Calculated properties

Calculations on Ho5Mg3P5S2 [P3m1, trigonal] with GGA-PBEsol yield a volume per atom of 21.0 Å3/atom.
Calculations on KTlBi2S4 [P2/m, monoclinic] with r²SCAN yield a volume per atom of 27.3 Å3/atom.
With r²SCAN, we obtain for LiPd2Ag2 [R-3m, rhombohedral] a volume per atom of 15.4 Å3/atom.
With r²SCAN, we obtain for Na2Au3Ge [R-3m, rhombohedral] a volume per atom of 19.7 Å3/atom.
With r2SCAN+rVV10, we obtain for LiCd2InTe4 [I-42m, tetragonal] a volume per atom of 33.6 Å3/atom.
Calculations on Cu2AgAu7AlO2 [P3m1, trigonal] with r2SCAN+rVV10 yield a volume per atom of 14.6 Å3/atom.
With r²SCAN, we obtain for MgMn3N [Pm-3m, cubic] a volume per atom of 13.0 Å3/atom.
With r²SCAN, we obtain for BiGaO3 [R3c, rhombohedral] a volume per atom of 12.1 Å3/atom.
With r²SCAN, we obtain for InAlSiO4 [R3c, rhombohedral] a volume per atom of 16.6 Å3/atom.
With GGA-PBE, we obtain for Y3CH2Cl2 [P3m1, trigonal] a volume per atom of 19.3 Å3/atom.
With r2SCAN+rVV10, we obtain for K2AcClF4 [P4/mmm] a volume per atom of 20.3 Å3/atom.
Calculations on Cs2PdAs2 [Cmcm, orthorhombic] with r2SCAN+rVV10 yield a volume per atom of 33.1 Å3/atom.
With optB86b-vdW, we obtain for CaOSe [P-43m, cubic] a volume per atom of 20.2 Å3/atom.
Calculations on LiRhH2 [R-3m, rhombohedral] with r²SCAN yield a volume per atom of 8.1 Å3/atom.
Calculations on Sr2PI [R-3m, rhombohedral] with r2SCAN+rVV10 yield a volume per atom of 34.1 Å3/atom.
With r²SCAN, we obtain for Mg2Pt2Al [I4/mmm] a volume per atom of 16.0 Å3/atom.
Calculations on Ru2Be3 [P4/mbm, tetragonal] with r²SCAN yield a volume per atom of 9.9 Å3/atom.
With r²SCAN, we obtain for Cd4AlPS4 [I-4, tetragonal] a volume per atom of 24.3 Å3/atom.
Calculations on AgHg2GaTe4 [Pm, monoclinic] with HSE06+D3 yield a volume per atom of 31.4 Å3/atom.
Calculations on Al2VO4(PO4) [Amm2, orthorhombic] with r²SCAN yield a volume per atom of 10.2 Å3/atom.
With r2SCAN+rVV10, we obtain for cesium hexachloroantimonate (CsSbCl6) [R-3, rhombohedral] a volume per atom of 28.8 Å3/atom.
With r²SCAN, we obtain for Be4IBrF6 [C2, monoclinic] a volume per atom of 16.9 Å3/atom.
Calculations on As4SeS4 [C2/c, monoclinic] with r2SCAN+rVV10 yield a volume per atom of 26.2 Å3/atom.
With r2SCAN+rVV10, we obtain for MoTeO5 [C2] a volume per atom of 13.2 Å3/atom.